Simulation summary

Task: estimate the r²SCAN+U result for SrV7O12 (C2/m, No. 12) (remark: has imaginary modes; without LO-TO splitting).
Answer: ω_max(Γ) 613 cm⁻¹